Simulation summary

Ti2VIr (Fm-3m) by r²SCAN -> magnetic moment 0.47 μB per atom
Sc5Ni2Au (I4/mcm) by r²SCAN -> magnetic moment 0.10 μB per atom
TiMnCoGa (Pmmm) by r²SCAN -> magnetic moment 0.00 μB per atom
ε-Fe2N (P-31m) by r²SCAN -> magnetic moment 0.63 μB per atom [experimental value: Fe2N (ζ, Pbcn): saturation moment per atom = 0.033 μB (0 K)]
Ac6NpO12 (R-3) by r²SCAN -> magnetic moment 0.05 μB per atom
CeNi4Cd (F-43m) by r²SCAN -> magnetic moment 0.01 μB per atom
SnNbO4 (Cm) by r²SCAN -> magnetic moment 0.00 μB per atom
Rb2YPuTe4 (P2/m) by r²SCAN+rVV10 -> magnetic moment 0.00 μB per atom
CaMg3Pd2 (P6/mmm) by r²SCAN -> magnetic moment 0.07 μB per atom
BaCaMnTe3 (Pnma) by r²SCAN+rVV10 -> magnetic moment 0.00 μB per atom
MnAu8Ga2 (P-1) by r²SCAN -> magnetic moment 0.42 μB per atom
Fr2KMoCl6 (Fm-3m) by r²SCAN+U+rVV10 -> magnetic moment 0.00 μB per atom
Tl4NpTe4 (C2/m) by r²SCAN+rVV10 -> magnetic moment 0.00 μB per atom
Cs4TlCe3Se8 (R-3m) by r²SCAN+rVV10 -> magnetic moment 0.14 μB per atom
K2LaPu3O12 (C2/m) by r²SCAN+U -> magnetic moment 0.17 μB per atom
Ti5RhGa2 (I4/mmm) by r²SCAN -> magnetic moment 0.00 μB per atom
V4CrRu3 (Pmmm) by r²SCAN -> magnetic moment 0.19 μB per atom
K2Cu3PdF12 (C2) by r²SCAN+U -> magnetic moment 0.00 μB per atom
Sc2TiAgN (P4/mmm) by r²SCAN -> magnetic moment 0.00 μB per atom
CrMnGaC (R3m) by r²SCAN -> magnetic moment 0.00 μB per atom
Cu3FeSe4 (P-43m) by r²SCAN -> magnetic moment 0.38 μB per atom
Rb3PbPu3S8 (R-3m) by r²SCAN+rVV10 -> magnetic moment 0.87 μB per atom
Ti3Mn5B2 (P4/mbm) by r²SCAN -> magnetic moment 0.83 μB per atom
Sc5Sb3 (Pnma) by r²SCAN -> magnetic moment 0.00 μB per atom
Li2MnBr6 (R-3) by r²SCAN+U+rVV10 -> magnetic moment 0.33 μB per atom
CaRu2 (P63/mmc) by r²SCAN -> magnetic moment 0.32 μB per atom
KNpO2(CO3) (P63/mmc) by r²SCAN+U -> magnetic moment 0.00 μB per atom
Zn3Fe8GaO16 (Pm) by r²SCAN+U -> magnetic moment 0.04 μB per atom
Sc3Al4 (Immm) by r²SCAN -> magnetic moment 0.14 μB per atom
Ca3Cu3(PO4)4 (P21/c) by r²SCAN+U -> magnetic moment 0.04 μB per atom
Fe5Sn(PO4)6 (R3) by r²SCAN+U -> magnetic moment 0.11 μB per atom
Cs2UI5Br (Cm) by r²SCAN+U -> magnetic moment 0.00 μB per atom